4H-silicon carbide, carbon vacancy adjacent to a magnesium substitutional on silicon (V_{C}–Mg_{Si}), 4H polytype, charge state -2, point group Cs by PBEsol at r2SCAN's lattice → interatomic distance d_Mg–C from the defect Mg, averaged over 3 adjacent C atoms 2.118 Å